Computed values

According to GGA-PBEsol, AlRh (No. 194) has a D(E) averaged from about 0.2 eV below to about 0.2 eV above EF of 0.620 states/eV per atom, a Drude plasma energy ħω_p averaged over directions of 6.620 eV, an in-plane Drude plasma frequency of 5.936 eV, a ħω_p,c of 7.810 eV, a ρ × λ (directional average) of 7.483 10⁻¹⁶ Ω m² and a basal-plane ρλ of 8.849 10⁻¹⁶ Ω m².